Simulation summary

Formula; System; Method; Remark; Initial-state Ge 2p binding-energy shift caused by the defect (one atom 3.6 Å from the defect's centre) [eV]; Initial-state Ge 2p binding-energy shift caused by the defect (one atom 3.8 Å from the defect's centre) [eV]; Initial-state Ge 2p binding-energy shift caused by the defect (one atom 3.9 Å from the defect's centre) [eV]; Initial-state Ge 2p binding-energy shift caused by the defect (mean over 2 atoms 4.0 Å from the defect's centre) [eV]; Initial-state Ge 2p binding-energy shift caused by the defect (one atom 4.1 Å from the defect's centre) [eV]; Initial-state O 1s binding-energy shift caused by the defect (one atom 4.1 Å from the defect's centre) [eV]
Al2O3-on-germanium system with (001) substrate orientation; "Ge dangling bond (backed by three Ge) with N in place of the Ge (charge -2; 1.2 Å into the Ge from the interface; nearest its centre are N at 0.0 Å, Ge at 1.9 Å and Ge at 1.9 Å) in a stack"; PBEsol on HSE06 geometries; "atoms' shifts narrowly missed their lab check; one small model of the interface"; -0.19; -0.24; -0.26; -0.18; -0.28; -0.21